First-principles data

Q: What does r²SCAN give for a sheet of ordered CrCl₁.₅Br₁.₅ (remark: doubtful)?
A: The electron effective mass is 7.46 electron masses.

Task: estimate the rev-vdW-DF2 result for a sheet of 3R-InSe (number of layers: 1).
Answer: electron effective mass 0.18 electron masses

Task: estimate the r2SCAN+D3(BJ) result for a sheet of ordered In₀.₇₅Ga₀.₂₅Se (Pm) (number of layers: 2).
Answer: electron effective mass 0.17 electron masses

Q: What does WC give for Cs₂AgInBrCl₅ (I4mm)?
A: The electron effective mass is 0.23 electron masses.

Q: What does PBE+D3(BJ) give for a sheet of GaS (P6̄m2) (number of layers: 1) (remark: doubtful)?
A: The electron effective mass is 0.54 electron masses.

Task: estimate the GGA-PBEsol result for ZrWN2O2 (Pc).
Answer: electron effective mass 0.73 electron masses

Q: What does GGA-PBE give for Sn₃GeHfSiN₈ (Pm)?
A: The electron effective mass is 0.22 electron masses.

Task: estimate the PBE+D3(BJ) result for a sheet of ordered Hf₀.₅Zr₀.₅SSe (P2/m) (number of layers: 1).
Answer: electron effective mass 0.38 electron masses

Task: estimate the GFN1-xTB (tight binding) result for AlB₃N₂P₂ (P2₁/m).
Answer: electron effective mass 1.46 electron masses

Task: estimate the GGA-PBEsol result for ZrSnGe₂O₈ (C222).
Answer: electron effective mass 0.38 electron masses

Q: What does GGA-PBEsol give for CaMg₃CdO₅ (Imm2)?
A: The electron effective mass is 0.32 electron masses.

Q: What does r2SCAN+D3(BJ) give for SnSSe (P3m1)?
A: The electron effective mass is 0.33 electron masses.

Q: What does PBE+D3(BJ) give for ordered MoSSe₀.₅Te₀.₅ (Cm) (remark: doubtful)?
A: The electron effective mass is 0.57 electron masses.

Task: estimate the rev-vdW-DF2 result for a sheet of 3R-MoSe2 (R3m) (3 layers).
Answer: electron effective mass 0.65 electron masses

Q: What does r²SCAN give for ordered NaO₃I₀.₇₅Br₀.₂₅ (R3) (remark: doubtful)?
A: The electron effective mass is 2.15 electron masses.

Task: estimate the r²SCAN result for cubic CsPbCl₃ (Pm3̄m).
Answer: electron effective mass 0.28 electron masses

Task: estimate the r²SCAN result for LaMnFeIr2As12 (P-1) (remark: doubtful).
Answer: electron effective mass 0.46 electron masses

Q: What does rev-vdW-DF2 give for ordered Mg₀.₇₅Zn₀.₂₅I₂ (P3̄m1)?
A: The electron effective mass is 0.54 electron masses.

Task: estimate the PBE+D3(BJ) result for Nb2Se3SBr4 (Cm) (remark: doubtful).
Answer: electron effective mass 1.06 electron masses

Task: estimate the GGA-PBEsol result for wurtzite Si₀.₅Ge₀.₅ (P6₃mc).
Answer: electron effective mass 0.27 electron masses

Q: What does GGA-PBEsol give for La₂InScO₆ (R3)?
A: The electron effective mass is 0.67 electron masses.

Task: estimate the DFT-LDA result for YF₃ (Pm3̄m).
Answer: electron effective mass 0.87 electron masses

Task: estimate the GGA-PBE result for ilmenite LiNbO₃ (remark: doubtful).
Answer: electron effective mass 2.50 electron masses

Task: estimate the PBE+D3(BJ) result for a sheet of As₂Te₃ (C2/m) (number of layers: 1).
Answer: electron effective mass 0.10 electron masses

Q: What does rVV10 give for In₂GaSc₂AlN₆ (Cm)?
A: The electron effective mass is 0.20 electron masses.

Task: estimate the PBE+D3(BJ) result for Li₄TeSeO₈ (Amm2).
Answer: electron effective mass 0.71 electron masses

Task: estimate the AM05 result for Ga₂AlB₂P₅ (R3m).
Answer: electron effective mass 0.44 electron masses

Task: estimate the DFT-LDA result for Sc₄Zr₂TiO₁₂ (R3̄) (remark: doubtful).
Answer: electron effective mass 2.18 electron masses

Task: estimate the GGA-PBEsol result for Hg₃Mg₃SeS₅ (P31m).
Answer: electron effective mass 0.10 electron masses

Task: estimate the GGA-PBE result for ordered ScTa₀.₅Nb₀.₅O₄ (Cm) (remark: doubtful).
Answer: electron effective mass 1.99 electron masses

Q: What does GGA-PBEsol give for Ba2SrPbSn4O12 (I4/mmm)?
A: The electron effective mass is 0.20 electron masses.

Task: estimate the DFT-LDA result for ordered AlP₀.₈As₀.₂ (R3m).
Answer: electron effective mass 0.32 electron masses